DFT results

- RbY2AsTe2 [P-3m1]: r2SCAN+rVV10 energy of formation -1.68 eV per atom
- Ni8AuSn4Te8 [P63/mmc]: r2SCAN energy of formation -0.23 eV per atom
- Rb4BaLa2ThO8 [Cmce]: r2SCAN energy of formation -2.79 eV per atom
- Li3Ta8Os3Ir5Sn5Ge3 [Pmm2]: r2SCAN energy of formation -0.51 eV per atom
- MnIn23As7TeSe24 [Cm]: r2SCAN+rVV10 energy of formation -0.57 eV per atom
- NaCuAl2S4 [Pmn21]: r2SCAN energy of formation -1.14 eV per atom
- GeSiB5 [P21/c]: r2SCAN energy of formation 0.01 eV per atom
- Yb2Ge2O7 pyrochlore: r2SCAN energy of formation -2.67 eV per atom
- Sr2TiSnN4 [I-4]: r2SCAN energy of formation -0.97 eV per atom
- HfCuGa [F-43m]: r2SCAN energy of formation -0.37 eV per atom
- La3Cu5 [R-3m]: r2SCAN energy of formation -0.18 eV per atom
- Th3N4 [R-3m]: r2SCAN+rVV10 energy of formation -1.90 eV per atom [experiment: formation enthalpy -1290 kJ/mol (298 K)]